| Formula | Space group | Theory | Result |
|---|---|---|---|
| TbCu3S3 | R-3 | r²SCAN | ε$_∞$ 8.94; minimum optical phonon frequency at q = 0 73 cm^-1; highest phonon frequency at Γ with the non-analytical term correction 332 cm^-1; average frequency of the IR-active modes 163 cm^-1 |
| double perovskite Ca$_3$TeO$_6$ | - | HSE06 | ε$_∞$ 3.27; minimum optical phonon frequency at q = 0 100 cm^-1; highest phonon frequency at Γ with the non-analytical term correction 763 cm^-1 |
| ternary skutterudite Ge$_3$Ir$_2$Se$_3$ | - | r²SCAN | ε$_∞$ 13.57 |
| Li2PbF6 | P-31m | PBE0 | ε$_∞$ 2.30; minimum optical phonon frequency at q = 0 146 cm^-1; highest phonon frequency at Γ with the non-analytical term correction 569 cm^-1 |
| LiInP$_2$O$_7$ | P2$_1$ | HSE06 | ε$_∞$ 2.50; minimum optical phonon frequency at q = 0 86 cm^-1; highest phonon frequency at Γ with the non-analytical term correction 1268 cm^-1 |
| Ca2Ti3O8 | C2/m | r²SCAN | ε$_∞$ 4.45; minimum optical phonon frequency at q = 0 83 cm^-1; highest phonon frequency at Γ with the non-analytical term correction 756 cm^-1 |
| CrTiSbO$_6$ | P4$_2$nm | HSE06, on the structure from r²SCAN+U | ε$_∞$ 4.89 |
| BaSrO2 | R-3m | HSEsol | ε$_∞$ 3.60; minimum optical phonon frequency at q = 0 79 cm^-1; highest phonon frequency at Γ with the non-analytical term correction 452 cm^-1 |
| Rb$_2$W$_2$O$_7$ | P2$_1$/c | r²SCANh | ε$_∞$ 3.58; minimum optical phonon frequency at q = 0 31 cm^-1; highest phonon frequency at Γ with the non-analytical term correction 940 cm^-1 |
| Mg$_3$ZnTe$_4$ | P$\bar{4}$3m | HSEsol | ε$_∞$ 5.57; minimum optical phonon frequency at q = 0 56 cm^-1; highest phonon frequency at Γ with the non-analytical term correction 296 cm^-1 |
| chalcopyrite AgAlTe$_2$ | - | r²SCANh | ε$_∞$ 7.10; minimum optical phonon frequency at q = 0 33 cm^-1; highest phonon frequency at Γ with the non-analytical term correction 334 cm^-1 |
| HgZn$_3$Te$_4$ | Pmn2$_1$ | r²SCAN | ε$_∞$ 8.55 |
| K$_2$B$_4$O$_7$ | P$\bar{1}$ | PBE0 | ε$_∞$ 2.31; minimum optical phonon frequency at q = 0 51 cm^-1; highest phonon frequency at Γ with the non-analytical term correction 1472 cm^-1 |
| Ca$_3$Ga$_4$O$_9$ | Cmm2 | r²SCAN0 | ε$_∞$ 3.01; minimum optical phonon frequency at q = 0 61 cm^-1; highest phonon frequency at Γ with the non-analytical term correction 827 cm^-1 |
| ZnMoN2 | P63mc | r²SCANh | ε$_∞$ 12.18; minimum optical phonon frequency at q = 0 55 cm^-1; highest phonon frequency at Γ with the non-analytical term correction 894 cm^-1 |
| NaTlS$_2$ | R$\bar{3}$m | r²SCANh | ε$_∞$ 6.45; minimum optical phonon frequency at q = 0 99 cm^-1; highest phonon frequency at Γ with the non-analytical term correction 281 cm^-1 |